Computed values

compound & symmetry & case & method & remark & result \\
\hline
CO on p(2×2)-O/Pt(111), 0.25 ML O in fcc hollows & - & coverage 0.94 per nm², reacted: CO2 (with O from the surface, unbound) & RPBE & not checked against measurements; the product may have another structure in this method; other products may be lower & adsorption energy of the reacted state relative to the gas-phase molecule (negative if exothermic) -2.25 eV \\
ZnO & - & point defect Pd_Zn, charge 0, spin 1, about Cs symmetry, nucleus: O with 3 Zn at 1.93 to 1.97 Å and 1 Pd at 2.13 Å, 2.13 Å from the atom with the most spin, mean of 2 alike & HSE06 & - & p contribution to the site's PAW-sphere spin magnetisation 0.082 electrons \\
α-quartz SiO2 & P3221 & Al on Si's site next to F on O's site, in its lowest form at each charge & HSEsol & the supercell may bias an open shell's anisotropy; not checked against measurements & change in formation energy per unit tensile biaxial strain in the (001) plane for charge state +1 with the Fermi level at the valence band maximum -43 meV/%; strain derivative of the defect formation energy for uniaxial stress along [100] (tensile strain positive), charge state +1, E_F at the VBM, minimum over defect orientations -42 meV/%; maximum strain derivative of the defect formation energy over orientations, uniaxial tension along [100], charge state +1, Fermi level at the VBM 8 meV/% \\
(-111) facet of monoclinic HfO2 hydroxylated to 2.3 terminal and 2.3 bridging OH sites per nm² & - & band of the bend of OH bonded to two Hf (the 2nd highest in wavenumber of 5 such; one mode per cell) at the reacting site after the step O-H* + TiCl4 → O-TiCl3* + HCl, 1.3 nm² cell & PBEsol & not checked against measurements; the product may have lower forms & IR band intensity per simulation cell (electric field along the surface normal) 1.0 km/mol \\
cubic Nb & #229 & in shear on (112) along [11-1], other stresses relaxed & r2SCAN & the structure may change to another form before the highest stress; past the first instability in r2SCAN & relative volume change at 31.5% shear strain 2.4 %; relative volume change at 35% shear strain 2.9 %; relative volume change at 38.5% shear strain 3.5 %; relative volume change at 42% shear strain 4.0 %; relative volume change at 43.8% shear strain 4.3 %; relative volume change at 45.5% shear strain 4.7 % \\
vitreous Ta2O5 & - & one triplet O2 molecule, at one cell's lowest site, centred 3.24 Å from the nearest atom of the undisturbed glass, closest contact O to O 2.95 Å & r2SCAN on r2SCAN+rVV10 geometries & not checked against measurements; a learned potential made the glass; the search can miss sites where the gas takes an electron or reacts & incorporation energy E_inc (free-gas reference, negative means bound) -0.09 eV \\
substitutional nitrogen (N_O) near the interface in an amorphous HfO2-on-InGa3Zn2O8 stack, both layers amorphous & - & 1.5 Å into the amorphous InGa3Zn2O8 from interface 1, at a site bonded to 2 Ga + 1 Hf & r2SCAN & one site in one model; a metastable level in HSE06; the glass itself may hold the carrier; includes a wider rearrangement of the stack; not converged with the cell's size; its depth differs with its charge; the same calculation in HSE06 missed its lab check & +4/+1 trap level above the valence band edge of amorphous InGa3Zn2O8 1.65 eV \\
a-InGaZnO4 (cooling rate 3 K/ps) & - & O atom (bonded to 2 In and 1 Ga; 2.87 Å from the defect) at an O vacancy (charge +2; the missing O was bonded to 2 Ga and 2 Zn; nearest metals Ga at 2.1 Å, Zn at 2.2 Å, Zn at 2.3 Å, Ga at 2.4 Å and In at 3.4 Å) & LAK on r2SCAN geometries & such values missed their lab check; a learned potential made the glass & ¹⁷O quadrupolar coupling constant C_Q 4.00 MHz \\
In-Ga-Zn oxide (amorphous, 5:1:3 metal atomic ratio) & - & O atom (bonded to 2 In, 1 Ga and 1 Zn; 3.40 Å from the defect) at interstitial H (charge +1; as a hydroxyl; nearest metals Zn at 2.4 Å, Zn at 2.5 Å, Zn at 2.5 Å, In at 2.6 Å and In at 2.7 Å) & HSE06 on r2SCAN geometries & such values missed their lab check; a learned potential made the glass; the structure isn't a minimum in HSE06; includes a lasting rearrangement of the glass & ¹⁷O quadrupolar coupling constant C_Q 2.75 MHz \\
amorphous In-Zn oxide (In:Zn = 1:5) & - & Zn atom (bonded to 4 O; 3.15 Å from the defect) at interstitial H (charge +1; as a hydroxyl; nearest metals Zn at 2.4 Å, Zn at 2.4 Å, Zn at 2.5 Å, Zn at 2.8 Å and Zn at 2.8 Å) & HSE06 on r2SCAN geometries & such values missed their lab check; a learned potential made the glass & C_Q (e²qQ/h) of ⁶⁷Zn -27.2 MHz \\
amorphous Ga-Zn-O with Ga:Zn = 1:5 & - & Zn atom (neighbours O at 1.92, 2.00 and 2.09 Å; H at 1.67 Å; nearest metal Zn at 2.87 Å; 1.67 Å from the defect) at an O vacancy holding two H (charge +2; as one H on metal and a hydroxyl; the missing O was bonded to 4 Zn; nearest metals Zn at 1.9 Å, Zn at 1.9 Å, Zn at 2.3 Å, Zn at 2.9 Å and Zn at 3.1 Å) & r2SCAN & not checked against measurements; a learned potential made the glass; without the cell's charged background, about 0.2 eV higher per unit of positive charge; with the core hole its sign may differ & Zn 1s XPS binding energy shift (initial-state approximation) referenced to the mean of all Zn sites in the defect-free film 1.28 eV; initial-state Zn 1s core-level shift (CLS) from the same atom's binding energy in the pristine structure 0.86 eV \\
the intermediate in the aqueous cleavage of the Al-N bond of AlCl2(H2O)-NHAl(OH)2(H2O) (a cluster model of AlN) by HF & - & 3 further explicit waters, etchant at 1 mol/L, a path on which the metal first binds the new group; at this point: with the bond whole and a new group other than water on the metal & B3LYP-D4/C-PCM & - & Al(central)–N(leaving) bond length 1.978 Å; interatomic distance between Al and F in the new bond 1.778 Å; ∠(new ligand–central atom–leaving group) 93 degrees \\
O-vacancy–2H complex near the interface of a SiO2 overlayer on the polar GaN faces & - & 1.4 Å into the amorphous SiO2 from interface 2, the N face, (000-1), of GaN against SiO2 & TASK & one site in one model; shallow levels aren't counted; the passivant doesn't stay bonded at the defect; a nearby site is lower; a lower state of another sort isn't counted; includes a wider rearrangement of the stack & stable charge state at the VBM of GaN 4 e; most stable defect charge when the Fermi energy is at the bottom of the GaN conduction band 0.00 e \\
In-Ga-Zn oxide (amorphous, 5:1:6 metal atomic ratio) & - & In atom (bonded to 6 O; 2.66 Å from the defect) at an O vacancy with one H 3.7 Å away (charge -1; as H on metal; the missing O was bonded to 2 In and 2 Zn; the metals nearest to the vacant site are Zn at 1.8 Å, In at 2.0 Å, Zn at 2.3 Å, In at 2.7 Å and In at 3.4 Å) & LAK on r2SCAN geometries & such values missed their lab check, which had only other elements; a learned potential made the glass; it may ionize in a larger cell; metals trap two of the electrons, and in HSE06 such forms are almost never as stable as charge +1 & ¹¹⁵In quadrupolar coupling constant C_Q 223 MHz \\
decomposition of C2H6* to C2H5* and H* on the Sc/Si-terminated (010) surface of ScSi indexed with c < a < b & - & - & RPBE//rev-vdW-DF2 & not checked against measurements & ΔE of reaction with adsorbates at infinite separation 0.16 eV \\
tetragonal CuAl2 & #140 & C16 structure, in shear on (011) along [11-1], other stresses relaxed & r2SCAN & - & relative volume change at 1.4% shear strain 0.0 %; relative volume change at 3.5% shear strain 0.1 %; relative volume change at 5.2% shear strain 0.1 %; relative volume change at 6.1% shear strain 0.2 %; relative volume change at 7% shear strain 0.3 %; relative volume change at 10.5% shear strain 0.7 % \\
tetragonal ZrO2 in P42/nmc with La at 6.25% and Sc at 6.25% of the cation sites and O vacancies at 3.12% of the O sites for charge neutrality & - & stress-free, one quasi-random Zr28La2Sc2O62 cell & LDA & not checked against measurements; the tetragonal cell is distorted, and is tetragonal only on average; the cell is held, and may deform if free & direction-averaged optical permittivity 5.46 \\
bare Ge(100), with buckled dimers (p(2×2)) & - & band of the rock of CH3 bonded to N (the highest in wavenumber of 4 such; one mode per cell) at the reacting site after the step SiMe3(NMe2) → SiMe3* + NMe2*, 1.3 nm² cell & PBEsol & the product may have lower forms & ν̃_harm 1199 cm⁻¹ \\
CH3CH2I adsorbed on Mo(110) precovered with 1.1 PhMe per nm² & - & 1.75 nm² cell & RPBE//rev-vdW-DF2 & the same calculation in rev-vdW-DF2 missed its lab check on clean surfaces & adsorbate binding energy (negative = attractive) -0.41 eV \\
gaseous NiCl2(AsH3) & - & name: (arsine)dichloronickel & binary-encounter-Bethe (BEB) theory on G0W0 levels//ωB97X-D3(BJ) & not checked against measurements & maximum of the total ionization cross section σ_ion(E) for electron collisions 14.4 Å²; E(σ_max) for electron-impact ionization 78 eV \\
a single Pd adatom on Ru(0001), with a full layer of H in fcc hollows & - & - & transition-state theory on RPBE with r2SCAN+rVV10's prefactor & the same calculation in r2SCAN+rVV10 missed its lab check on barriers & adatom hop rate per path along the easy diffusion direction at 25 °C 1e+07 s⁻¹; adatom hop rate per path along the easy diffusion direction at 100 °C 1.1e+08 s⁻¹; adatom hop rate per path along the easy diffusion direction at 250 °C 1.8e+09 s⁻¹; adatom hop rate per path along the easy diffusion direction at 400 °C 8e+09 s⁻¹ \\
MgO & - & H_i–Ga_Mg, charge -1, spin 1/2, about C3v symmetry & PBEsol on HSE06 geometries & this charge is never the stable one & total spin population on the Ga atoms 0.34 electrons; total spin population on the H atoms 0.11 electrons; total spin population on the Mg atoms 0.11 electrons; total spin population on the O atoms 0.44 electrons \\
amorphous In-Zn oxide (In:Zn = 1:2) & - & O atom (bonded to 1 In and 3 Zn; 2.75 Å from the defect) at an O vacancy holding one H (charge -1; as H on metal; the missing O was bonded to 1 In and 3 Zn; nearest metals Zn at 1.9 Å, Zn at 2.1 Å, In at 2.3 Å, Zn at 2.4 Å and Zn at 2.8 Å) & HSE06 on r2SCAN geometries & such values missed their lab check; a learned potential made the glass; it may ionize in a larger cell; metals trap two of the electrons, and in HSE06 such forms are almost never as stable as charge +1 & ¹⁷O quadrupolar coupling constant C_Q 1.91 MHz \\
reaction O3* → O2* + O* on Rh(211) precovered with 1.7 hfac per nm² & - & 1.78 nm² cell, hfac: hexafluoroacetylacetonate & r2SCAN+rVV10//rev-vdW-DF2 & the same calculation in rev-vdW-DF2 missed its lab check on clean surfaces' barriers; the layer has a lower arrangement that the search missed; the search may have missed a lower arrangement of the layer; the slab's lower magnetic state isn't used & reverse activation energy relative to the separately adsorbed products 2.84 eV; saddle-point energy with respect to the gaseous reactant -3.24 eV \\
bare GaN(10-10) & - & ordered monolayer of the phosphonic acid C11H25O3P (R-PO(OH)2 → RPO3H* + H*, R = undecyl, H* on a surface anion), 2.43 molecules per nm², 2 per cell & BEEF-vdW on rev-vdW-DF2 geometries & not checked against measurements; protons moved, so the layer isn't quite the equation's product & monolayer formation energy per molecule from the uncoated substrate and the vapor (negative values favorable) -5.40 eV \\
InP & - & Se_P–P_In, charge +1, atom: P with 3 P at 2.25 Å, part of the defect & HSE06 ΔSCF on r2SCAN geometries & such values missed their lab check, which had only other elements; one k-point can split like atoms by about 0.3 eV & binding-energy shift of the P 2p photoemission peak from its position in the defect-free material 1.84 eV \\
α-AlF3(01-12) at its sixfold site & - & ligand transfer F* + AlH(CH3)2 → H* + AlF(CH3)2, which hands H to a top Al atom (originally bonded to 6 F), 1.92 nm² cell & transition-state theory on ωB97M-V//r2SCAN+rVV10 & r2SCAN+rVV10 missed its lab check on barriers; a higher saddle may lie on the way; a lower path may exist; the products lie above the transition state & common logarithm of k in s⁻¹ from the starting state of the path, 150 °C 0.8; common logarithm of k in s⁻¹ from the starting state of the path, 250 °C 3.2; common logarithm of k in s⁻¹ from the starting state of the path, 350 °C 4.8 \\
diamond (C) & - & point defect Ru_C, charge -1, spin 1/2, about C3v symmetry, nucleus: C with 4 C at 1.52 to 1.55 Å, 3.8 Å from the atom with the most spin, mean of 3 alike & r2SCAN on HSE06 geometries & - & net spin within the atom's Voronoi cell 0.025 electrons \\
bare TiN(100) & - & ordered monolayer of the carboxylic acid C7H5F9O2 (R-COOH → RCOO* + ½ H2, R = 1H,1H,2H,2H-perfluorohexyl), 2.8 molecules per nm², 1 per cell & BEEF-vdW on rev-vdW-DF2 geometries & this kind of calculation missed its lab check; such changes were mostly too negative & ΔWF upon coating 0.88 eV \\
tetragonal Ru2Al3 & #139 & point defect Pd_Al, the lowest of the inequivalent sites & r2SCAN & - & Bader charge on Pd -1.47 e; Pd magnetic moment 0 Bohr magnetons; relaxation volume 1.6 Å^3; nearest Pd–Al separation 2.52 Å; nearest Pd–Ru separation 2.71 Å \\
gaseous SnHF2 & - & name: difluorohydridotin & binary-encounter-Bethe (BEB) theory on G0W0 levels//ωB97X-D3(BJ) & this method missed its lab check & maximum of the total ionization cross section σ_ion(E) for electron collisions 6.26 Å² \\
Y-doped wurtzite Al0.67Sc0.33N with Y on 16.7% of cation sites & - & (0001) film at +2% biaxial strain, one quasi-random Al24Sc16Y8N48 cell, uniform polarization reversal through the layered hexagonal structure & r2SCAN+rVV10 & - & spontaneous polarisation along c, taken as half the switched charge 72.8 μC/cm2; mean displacement of the anion sublattice relative to the cation sublattice 0.728 Å; effective charge of an anion over its travel -3.16 e \\